amorphous InGaZnO4, O atom (bonded to 1 In, 2 Ga and 1 Zn; 2.64 Å from the defect) at an O vacancy holding two H (charge 0; as two H on metals; the missing O was bonded to 1 In, 1 Ga and 1 Zn; nearest metals Ga at 1.9 Å, Zn at 2.3 Å, In at 2.5 Å, Ga at 2.8 Å and Ga at 3.1 Å) / HSE06 on r2SCAN geometries (remark: such values missed their lab check; a learned potential made the glass; includes a lasting rearrangement of the glass) / quadrupole coupling C_Q of ¹⁷O 2.91 MHz